Computed values

At the r2SCAN meta-GGA level, Ti2MoC (C2/m) shows a mean distance from the Mo site to its 10 nearest neighbours of 2.873 Å.